Calculated properties

crystal, system, functional, remark, ¹⁷O C_Q [MHz]
"InGaZnO4 (amorphous, low density, 5.24 g/cm³)", "O atom (bonded to 1 In, 1 Ga and 1 Zn at 1.83 to 2.08 Å), defect-free, melt-quenched sample 1", HSE06 on r²SCAN geometries, such values missed their lab check; a learned potential made the glass, 5.34